Calculated properties

According to r²SCAN, SrAu9Zn3 in C2/m, no. 12 has a formation energy of -0.3 eV/atom. According to r²SCAN, Nb2Te2S in P21/m, no. 11 has a formation energy of -0.8 eV/atom. At the r²SCAN level, Ag2BeSiS4 in I-4, no. 82 shows a formation energy of -0.7 eV/atom. At the r²SCAN level, NiPd2Zn5 in I4/mmm shows a formation energy of -0.3 eV/atom.